DFT results

1. Ir(111) slab with a p(2×2) array of O adatoms in threefold fcc positions (¼ monolayer), Cl atom (bonded to 2 Ir of the surface) of reacted SiCl4 (split into Cl3Si (on Ir and O) and Cl (on Ir)), coverage 0.98 per nm²: r²SCAN ΔSCF on r²SCAN+rVV10 geometries (remark: not checked against measurements; other products may be lower) Cl 2p3/2 binding energy shift relative to Cl bonded to Si in gas-phase SiCl₄ (work function of the adsorbate-free surface added) -2.92 eV, initial-state Cl 2p3/2 chemical shift referenced to Si-bonded Cl in the free SiCl₄ molecule, after adding the surface's pre-adsorption work function 0.69 eV, electronic relaxation part of the work-function-corrected chlorine 2p3/2 XPS shift vs. Cl attached to Si in SiCl₄ vapour (Φ of the adsorbate-free surface added) -3.61 eV
2. clean CoSi₂(111) surface with Si–Co–Si trilayer termination, Cl atom (bonded to Si and Co of the surface) of reacted SiHCl3 (split into Cl2Si (on Co and Si), H (on Si) and Cl (on Co and Si)), coverage 0.91 per nm²: PBEsol ΔSCF on r²SCAN+rVV10 geometries (remark: not checked against measurements; other products may be lower) Cl 2p3/2 binding energy shift relative to Cl bonded to Si in gas-phase SiHCl₃ (work function of the adsorbate-free surface added) -2.51 eV
3. hydroxylated α-Al₂O₃(0001) termination with 15.3 μ-OH/nm², Cl atom (in Cl4Ta; bonded to Ta; accepting an H bond from O; one of 4 alike) of the adsorbed product of the step O-H* + TaCl5 → O-TaCl4* + HCl, coverage 0.73 per nm²: HSE06 ΔSCF on r²SCAN+rVV10 geometries (remark: not checked against measurements; the product may have lower forms) Cl 2p3/2 core-electron binding energy (CEBE) shift referenced to the mean CEBE of the inequivalent Cl atoms attached to Ta in an isolated TaCl₅ molecule -3.54 eV
4. Si(100)-(2×1):H,OH with one of each on every dimer and all OH along the same edge of the row, Cl atom (bonded to B; one of 3 alike) of intact adsorbed BCl3, coverage 0.85 per nm²: r²SCAN ΔSCF on r²SCAN+rVV10 geometries (remark: not checked against measurements; at best metastable, as a reacted form is lower) Cl 2p3/2 core-electron binding energy shift (ΔCEBE) relative to Cl bound to B in an isolated BCl₃ molecule -3.34 eV, Cl 2p3/2 BE shift, initial-state part (reference: Cl bonded to B in gas-phase BCl₃) -1.58 eV, Cl 2p3/2 core-level shift minus its initial-state part, relative to Cl bonded to B in gas-phase BCl₃ -1.76 eV
5. bare MgO(100) surface, Cl atom (bonded to Al) of intact adsorbed AlCl3, coverage 0.71 per nm²: HSE06 ΔSCF on r²SCAN+rVV10 geometries (remark: not checked against measurements) Cl 2p3/2 core-electron binding energy shift (ΔCEBE) relative to Cl bound to Al in an isolated AlCl₃ molecule -2.71 eV
6. bare (0001) β-Si₃N₄, Cl atom (bonded to Si of the surface) of reacted SiH2Cl2 (split into ClH2Si (on N and Si) and Cl (on Si)), coverage 0.67 per nm²: r²SCAN ΔSCF on r²SCAN+rVV10 geometries (remark: not checked against measurements; the surface is metastable, as it has a lower form; other products may be lower) Cl 2p3/2 core-electron binding energy shift (ΔCEBE) relative to Cl bound to Si in an isolated SiH₂Cl₂ molecule -1.30 eV, Cl 2p3/2 BE shift, initial-state part (reference: Cl bonded to Si in gas-phase SiH₂Cl₂) 0.10 eV, Cl 2p3/2 core-level shift minus its initial-state part, relative to Cl bonded to Si in gas-phase SiH₂Cl₂ -1.40 eV
7. bare Rh(111), Cl atom (bonded to Zr, and to Rh of the surface; one of 4 alike) of intact adsorbed ZrCl4, coverage 1.01 per nm²: PBEsol ΔSCF on r²SCAN+rVV10 geometries (remark: not checked against measurements) Cl 2p3/2 binding energy shift relative to Cl bonded to Zr in gas-phase ZrCl₄ (work function of the adsorbate-free surface added) -2.35 eV
8. bare TiN(100) surface, Cl atom (in ClMoO2; bonded to Mo, and to Ti of the surface) of the adsorbed product of the step MoO2Cl2 → MoO2Cl* + Cl*, coverage 0.86 per nm²: r²SCAN ΔSCF on r²SCAN+rVV10 geometries (remark: not checked against measurements; the product may have lower forms) Cl 2p3/2 binding energy shift relative to Cl bonded to Mo in gas-phase MoO₂Cl₂ (work function of the adsorbate-free surface added) -4.32 eV, initial-state Cl 2p3/2 chemical shift referenced to Mo-bonded Cl in the free MoO₂Cl₂ molecule, after adding the surface's pre-adsorption work function -2.01 eV, electronic relaxation part of the work-function-corrected chlorine 2p3/2 XPS shift vs. Cl attached to Mo in MoO₂Cl₂ vapour (Φ of the adsorbate-free surface added) -2.31 eV
9. clean Mo(110) surface, Cl atom (bonded to 3 Mo of the surface; one of 3 alike) of the adsorbed product of the step MoCl3* → MoCl2* + Cl* (earlier: MoCl5 dissociates at its bond to Cl, then the fragment gives Cl to the face), coverage 0.89 per nm²: PBEsol ΔSCF on r²SCAN+rVV10 geometries (remark: not checked against measurements; the product may have lower forms) Cl 2p3/2 binding energy shift relative to Cl bonded to H in gas-phase HCl (work function of the adsorbate-free surface added) -3.25 eV
10. clean Co(0001) surface, Cl atom (in Cl2MoO; bonded to Mo) of the adsorbed product of the step MoO2Cl2 → MoOCl2* + O*, coverage 1.19 per nm²: RPBE ΔSCF on r²SCAN+rVV10 geometries (remark: not checked against measurements; the product may have lower forms) Cl 2p3/2 binding energy shift relative to Cl bonded to Mo in gas-phase MoO₂Cl₂ (work function of the adsorbate-free surface added) -3.39 eV
11. pristine surface of amorphous InGaZnO₄, Cl atom (in Cl2HSi; bonded to Si) of reacted SiHCl3 (split into Cl2HSi (on O and Zn) and Cl (on Ga)), coverage 0.86 per nm²: HSE06 ΔSCF on r²SCAN+rVV10 geometries (remark: not checked against measurements; one small patch, and a learned potential made the glass; other products may be lower) Cl 2p3/2 core-electron binding energy shift (ΔCEBE) relative to Cl bound to Si in an isolated SiHCl₃ molecule -0.71 eV
12. clean W(110) surface, Cl atom (in Cl3W; bonded to W, and to 2 W of the surface) of reacted WCl5 (split into Cl3W (on W) and 2 × Cl (on W)), coverage 0.88 per nm²: RPBE ΔSCF on r²SCAN+rVV10 geometries (remark: not checked against measurements; other products may be lower) Cl 2p3/2 binding energy shift relative to Cl bonded to H in gas-phase HCl (work function of the adsorbate-free surface added) -3.15 eV
13. Ge(100)-(2×1):H,OH with one of each on every dimer and all OH along the same edge of the row, Cl atom (in Cl3Hf; bonded to Hf; one of 3 alike) of the adsorbed product of the step O-H* + HfCl4 → O-HfCl3* + HCl, coverage 0.78 per nm²: HSE06 ΔSCF on r²SCAN+rVV10 geometries (remark: not checked against measurements; the product may have lower forms) Cl 2p3/2 core-electron binding energy shift (ΔCEBE) relative to Cl bound to Hf in an isolated HfCl₄ molecule -3.19 eV
14. NH₂/H-terminated AlN(101̄0) (one NH₂ on each top-layer Al, one H on each top-layer N), Cl atom (in AlCl2; bonded to Al; accepting 3 H bonds from N; one of 2 alike) of the adsorbed product of the step N-H* + AlCl3 → N-AlCl2* + HCl, coverage 1.08 per nm²: HSE06 ΔSCF on r²SCAN+rVV10 geometries (remark: not checked against measurements; the product may have lower forms) Cl 2p3/2 core-electron binding energy shift (ΔCEBE) relative to Cl bound to Al in an isolated AlCl₃ molecule -2.92 eV
15. clean Al(111) surface, Cl atom (in Cl4Mo; bonded to Mo; one of 2 alike) of the adsorbed product of the step MoCl5 → MoCl4* + Cl*, coverage 0.91 per nm²: RPBE ΔSCF on r²SCAN+rVV10 geometries (remark: not checked against measurements; the product may have lower forms) Cl 2p3/2 binding energy shift relative to Cl bonded to H in gas-phase HCl (work function of the adsorbate-free surface added) -5.31 eV
16. clean Ru(0001) surface, Cl atom (bonded to 3 Ru of the surface; one of 3 alike) of reacted GeCl4 (split into ClGe (on Ru) and 3 × Cl (on Ru)), coverage 0.99 per nm²: RPBE ΔSCF on r²SCAN+rVV10 geometries (remark: not checked against measurements; other products may be lower) Cl 2p3/2 binding energy shift relative to Cl bonded to Ge in gas-phase GeCl₄ (work function of the adsorbate-free surface added) -2.68 eV